* La2SbTe3 (#129): r2SCAN-L calculated energy band gap 0.00 eV
* MgY3Ir2 (P4/mmm), (110) surface, 9.8 Å film: HSE06 calculated energy band gap 0.00 eV
* CuAl2-type Ta2Ni(100), t_film = 12.3 Å: HSE06 calculated energy band gap 0.00 eV [expt.: bulk Ta2Ni (C16, I4/mcm): band gap = 0 eV (a metal, no gap)]
* Sc2IrCoGa4(010) (#38), t_film = 10.2 Å: HISS calculated energy band gap 0.00 eV
* LaIrPtSi2(100) (#129), t_film = 4.2 Å: vdW-DF-cx calculated energy band gap 0.00 eV
* LaPdCuSn2(010) (#11), t_film = 11.1 Å: r²SCAN calculated energy band gap 0.00 eV
* ordered Hf0.75Zr0.25Se1.5Te0.5 (#8): r2SCAN+D3(BJ) (remark: doubtful: the gap is so narrow that the bands may be crossed or inverted) calculated energy band gap 0.14 eV
* Ir2CoPt (R3m): PBEsol calculated energy band gap 0.00 eV
* Cu2CdSnSe4 (copper cadmium tin selenide) (#42): LDA calculated energy band gap 0.00 eV [expt.: Cu2CdSnSe4 (tetragonal, I-42m): band gap = 0.89 eV]
* Ca2GeP2(100) (#36), t_film = 3.8 Å: HSE06 calculated energy band gap 1.45 eV
* Fe2IrAl3 (P4/mmm): PBEsol+DMFT calculated energy band gap 0.00 eV
* Ni4Au2Ag3 (#12): HSE06 calculated energy band gap 0.00 eV